Calculated properties

| formula | case | theory | remark | result |
|---|---|---|---|---|
| amorphous Si3N4 bearing 4.3 fluorine atoms and 4.3 NH groups per square nanometer | reaction N-H* + MoCl5 → N-MoCl4* + HCl, surface cell area 1.16 nm² | rev-vdW-DF2//r2SCAN+rVV10 | r2SCAN+rVV10 missed its lab check on barriers; its edge-sharing tetrahedra may be unusually reactive; one patch of a glass that a learned potential made; the slab has a lower form | transition-state energy relative to the adsorbed state 0.88 eV; apparent barrier (transition state vs. separated reactants) 0.05 eV |
| phosphosilicate glass with one P to eight Si (modelled as Si32P4O74) | reaction P-O + H2O → P-OH + H-O of one molecule with one P-O bond, mean over 3 typical bonds | r2SCAN+rVV10 | barely checked against measurements; the glass is a bond-switching model; probably about 0.2 eV too low, to judge by coupled cluster on molecules; the H passes by way of another atom; at some sites a higher saddle may lie on the way; at some sites it includes the molecule's move from another atom, where it may react more easily | E_act with respect to the molecule's most favorable state next to the bond 1.76 eV |
| clean TiN(100) | reaction [C6H6N]* + MoOCl4 → Cl* + [C6H6N]MoOCl3 at a full inhibitor layer of aniline (bound by aniline → C6H6N* + ½ H2; 4.5 per nm²), surface cell area 1.78 nm² | r2SCAN+rVV10 | not checked against measurements; an unconfirmed saddle; its electronic state is in doubt; other bonds change too; the adsorbed precursor is ionized, so this holds only at about one per cell | transition-state energy relative to the adsorbed state 0.38 eV |
| α-cristobalite SiO2(101) surface with a single-silanol density of 4.9 nm⁻² | reaction O-SiMe2(NMe2)* + HCOOH → O-SiMe2(O2CH)* + HNMe2 (co-reactant's ligand exchange; following O-H* + SiMe2(NMe2)2 → O-SiMe2(NMe2)* + HNMe2; the grafted Si is bonded to one O of the surface), 1.63 nm² supercell | HSE06-D3(BJ)//r2SCAN+rVV10 | r2SCAN+rVV10 missed its lab check on barriers; the saddle may be that of another motion | forward reaction barrier from the adsorbed state 0.44 eV; apparent activation energy (TS relative to the separated reactants) 0.18 eV; E_a,rev (from adsorbed products) 0.91 eV; overall activation energy, largest rise from any state to a later one, with desorption included 0.44 eV |